rev-vdW-DF2//r2SCAN+rVV10 predicts that the etch step (*Ge)(*GeH)2GeF + F2(g) → (*GeH)2GeF2 + *GeF (F2 breaking the Ge-Ge back bond) on Ge(110) with a monolayer of H (one on each outermost Ge atom) (A_cell = 1.36 nm²) (remark: not checked against measurements) has an energy change on forming the product from the separated reactants of -5.91 eV.
r2SCAN gives H_i-Ta_Hf in HfZrO4 (Pc) (net spin moment: 0 μB for charge 0, 1 μB for charge -1, metastable defect configuration for charge -1) (remark: the host also self-traps holes; such values missed their lab check) an emission linewidth at 0 K for hole capture by the -1 charge state of 0.51 eV.